First-principles data

WC gives Ta₂BiNaO₆ (Fm3̄m) a N(E) within ~0.2 eV of EF of 0.350 states/eV per atom.
PBEsol gives TiZn2Al5 (C2/m) (+2% biaxial strain in the (010) plane, other dimensions held) a N(E) within ~0.2 eV of EF of 0.347 states/eV per atom, a strain energy per atom of 8.248 meV atom⁻¹ and an average in-plane stress (σxx + σyy)/2 (tensile > 0) of 3.977 GPa.
r2SCAN gives Mn₂B₃ (Cmcm) (no spin) a N(E) within ~0.2 eV of EF of 1.007 states/eV per atom.
r2SCAN predicts that Pb3CdSe4 (P4/mmm) (-4.5% uniaxial strain along [110]) has a N(E) within ~0.2 eV of EF of 0.019 states/eV per atom, a strain energy per atom of 25.50 meV atom⁻¹ and an applied uniaxial stress (σ > 0 for tension) of -6.967 GPa.